Calculated properties

With r2SCAN+rVV10, we obtain for AuBI₄ [P-42c] a net magnetic moment of 0.00 μB per atom.
Calculations on Y₄SiBi₂Br [I4/mmm] with r²SCAN yield a net magnetic moment of 0.00 μB per atom.
With r2SCAN+rVV10, we obtain for chalcopyrite FeAgSe₂ a net magnetic moment of 0.00 μB per atom.
With r2SCAN+rVV10, we obtain for KGeBrCl₂ [Pna2₁] a net magnetic moment of 0.00 μB per atom.
Calculations on PdCaSi [P2₁3] with r²SCAN yield a net magnetic moment of 0.00 μB per atom.
With r2SCAN+rVV10, we obtain for NaYI3 [P6322] a net magnetic moment of 0.00 μB per atom.
With r²SCAN, we obtain for NaPbP [R3m] a net magnetic moment of 0.00 μB per atom.
Calculations on IrThP [P-6m2] with r²SCAN yield a net magnetic moment of 0.00 μB per atom.
Calculations on ScMgSn [I4/mmm] with r²SCAN yield a net magnetic moment of 0.00 μB per atom.
Calculations on AlPdTa₆ [Pm-3] with r2SCAN+rVV10 yield a net magnetic moment of 0.00 μB per atom.
Calculations on BiAl2S4 [P4/nnc] with r²SCAN yield a net magnetic moment of 0.00 μB per atom.
Calculations on sodium lanthanum oxide [R-3m] with r²SCAN yield a net magnetic moment of 0.00 μB per atom.